formula; space group; system; functional; result
FePtAuNi; Pmmm, #47; at 4 GPa; DFT-PBE; "a-axis length 3.682 angstrom; b-axis lattice constant 3.820 angstrom; unit-cell parameter c 3.960 angstrom; ρ 15.10 g cm⁻³; average distance from each atom to its closest neighbor 2.653 angstrom; min. Ni–1NN distance 2.653 angstrom"
Al₄PAs₂Sb; Pmm2, #25; +3% (001) biaxial strain; DFT-PBEsol; "longest center-to-vertex distance in the P coordination polyhedron 2.444 angstrom; ε_zz (z normal to the (001) plane) -3.228 %"
Hf₂TiCN₂; P3̄m1, #164; -; SevenNet-0 (machine-learned potential); K_0 306 GPa
ordered WS₁.₅Te₀.₅; Imm2, #44; biaxially strained by +1.6% in the (010) plane, cell otherwise fixed; MACE-MPA-0+D3(BJ) (machine-learned potential); "strain energy per atom 7.246 meV/atom; mean in-plane stress σ_∥ (positive = tensile) 3.565 GPa"